First-principles data

1. VO (vanadium(II) oxide) (space group P6_3/mmc): PBE+U ρ 5.36 g cm⁻³ [expt.: VO (Fm-3m): density 5.758 g/cm³]
2. RbF2 (space group I4/mmm): r2SCAN total magnetic moment per atom 0.00 μB per atom
3. Y2MnCo3 (space group Pmna): r2SCAN atomic volume 16.2 A^3/atom
4. Ca3Al4B12 (space group I4/mmm): r2SCAN bulk modulus K 115 GPa
5. CuBeGaSe3 (space group Cm): HSE06 calculated direct band gap 1.79 eV, ρ 5.16 g cm⁻³, E_hull (compound itself excluded from the hull) 28 meV/atom
6. AgCuIn2S4 (space group I-4): HSE06 calculated direct band gap 1.32 eV, ρ 4.75 g cm⁻³, E_hull (compound itself excluded from the hull) 7 meV/atom
7. Tl2Mo6Te3S3 (space group P-62m), no spin: r2SCAN atomic volume 24.4 A^3/atom
8. Na3BiCdO5 (space group P-1): r2SCAN atomic volume 12.9 A^3/atom
9. LiLuTe2 (space group P-3m1): HSE06 calculated bandgap 1.81 eV
10. K2CuO3 (space group Immm): r2SCAN enthalpy of formation -0.98 eV per atom
11. NiGeF6 (space group R-3): r²SCAN+U total magnetic moment per atom 0.00 μB per atom
12. UOs2P2 (space group I4/mmm): r2SCAN enthalpy of formation -0.67 eV per atom